DFT results

calcite-type magnesium carbonate by r²SCAN -> ε_s 6.5; vs measured: static permittivity 8.1 (298 K)
hexagonal CdMgAsCl [P-6m2, No. 187] by PBE+D3(BJ) -> enthalpy of formation -0.66 eV per atom